Simulation summary

As measured, ScP (Fm-3m) has a density of 3.364 g/cm³ (X-ray) and a cohesive energy of 1062 kJ/mol (heats of formation).
Task: estimate the r2SCAN+rVV10 result for NaCl-type scandium monophosphide.
Answer: ρ 3.38 g/cm3, E<sub>coh</sub> 5.59 eV/atom and N(E<sub>F</sub>) 0.105 per eV per atom

Q: What does r2SCAN+rVV10 give for Ca<sub>3</sub>GeS [Cmcm]?
A: The ρ is 2.75 g/cm3, the formation energy ΔE<sub>cp</sub> relative to the most competing phases is 136 meV/atom, the E<sub>coh</sub> is 4.05 eV/atom and the N(E<sub>F</sub>) is 0.14 per eV per atom.

Task: estimate the r2SCAN+U result for Ti2NbO5 [P-1].
Answer: ρ 5.09 g/cm3 and formation energy ΔE<sub>cp</sub> relative to the most competing phases 25 meV/atom

Q: What does r2SCAN+rVV10 give for Mg<sub>3</sub>NTe<sub>2</sub> [I4/mmm]?
A: The ρ is 4.55 g/cm3, the formation energy ΔE<sub>cp</sub> relative to the most competing phases is 324 meV/atom, the E<sub>coh</sub> is 3.17 eV/atom and the N(E<sub>F</sub>) is 0.05 per eV per atom.

Task: estimate the r2SCAN+rVV10 result for YTaF8 [P21/c].
Answer: ρ 5.54 g/cm3, formation energy ΔE<sub>cp</sub> relative to the most competing phases -13 meV/atom and E<sub>coh</sub> 5.90 eV/atom

Task: estimate the r²SCAN result for Ga<sub>2</sub>MoO<sub>6</sub> [P2<sub>1</sub>/c].
Answer: ρ 5.45 g/cm3, formation energy ΔE<sub>cp</sub> relative to the most competing phases 13 meV/atom and E<sub>coh</sub> 5.22 eV/atom

Q: What does r2SCAN+U give for Lu<sub>2</sub>VO<sub>5</sub> [P2<sub>1</sub>/m]?
A: The ρ is 7.55 g/cm3 and the formation energy ΔE<sub>cp</sub> relative to the most competing phases is 52 meV/atom.

Task: estimate the r²SCAN result for Nb<sub>5</sub>B<sub>3</sub> [Cmmm].
Answer: ρ 7.81 g/cm3, formation energy ΔE<sub>cp</sub> relative to the most competing phases 45 meV/atom, E<sub>coh</sub> 6.97 eV/atom and N(E<sub>F</sub>) 0.35 per eV per atom

Q: What does r²SCAN give for CaYH<sub>4</sub> [P4/mmm]?
A: The ρ is 2.99 g/cm3, the formation energy ΔE<sub>cp</sub> relative to the most competing phases is 34 meV/atom, the E<sub>coh</sub> is 3.29 eV/atom and the N(E<sub>F</sub>) is 0.25 per eV per atom.

Q: What does LDA give for CdGa6GeAs8 [F-43m]?
A: The ρ is 5.49 g/cm3, the formation energy ΔE<sub>cp</sub> relative to the most competing phases is 42 meV/atom and the N(E<sub>F</sub>) is 0.08 per eV per atom.

Measurements on CsAu (CsCl type, Pm-3m) find a density of 7.065 g/cm³.
Task: estimate the r²SCAN result for caesium auride (CsAu) [P2<sub>1</sub>3].
Answer: ρ 6.71 g/cm3, formation energy ΔE<sub>cp</sub> relative to the most competing phases 77 meV/atom and E<sub>coh</sub> 2.34 eV/atom

Task: estimate the r²SCAN result for ZrTaN<sub>3</sub> [Pnma].
Answer: ρ 9.83 g/cm3, formation energy ΔE<sub>cp</sub> relative to the most competing phases 95 meV/atom, E<sub>coh</sub> 7.05 eV/atom and N(E<sub>F</sub>) 0.08 per eV per atom